DFT results

With PBE, we obtain for a (11-20)-oriented TaNbP2 surface (space group P-6m2, No. 187) (4.9 Å thick film) a work function of 4.19 eV.
Calculations on a (100)-oriented FeCoSi2 surface (space group P21, No. 4) (4.4 Å thick film) with PBE yield a work function of 4.50 eV.
Calculations on a (010)-oriented Ni2GeSi surface (space group Pmc21, No. 26) (17.2 Å thick film) with PBE yield a work function of 4.33 eV.
With PBEsol, we obtain for the (10-10) surface of ScCuSi (space group P-62m) (21.9 Å film) a work function of 3.19 eV.